Simulation summary

Compound  System  Theory  Remark  Result
gaseous SiMe4  name: tetramethylsilane  r²SCAN-D4//ωB97X-D3(BJ)  not checked against measurements  VIE 9.90 eV; first adiabatic ionization energy 9.07 eV
gaseous GeH2Et2  name: diethylgermane  ωB97M-V//ωB97X-D3(BJ)  not checked against measurements  VIE 9.90 eV; first adiabatic ionization energy 8.95 eV
gaseous LaCp2  name: bis(cyclopentadienyl)lanthanum  B2GP-PLYP-D3(BJ)//ωB97X-D3(BJ)  not checked against measurements  VIE 4.56 eV; first adiabatic ionization energy 4.60 eV; vertical EA 0.33 eV
gaseous HfH4  name: hafnium tetrahydride  CCSD(T)//ωB97X-D3(BJ)  not checked against measurements  VIE 11.13 eV; adiabatic ionisation energy to the rearranged cation 8.93 eV; vertical EA 0.21 eV; EA (adiabatic) 0.47 eV; VDE of the anion 0.80 eV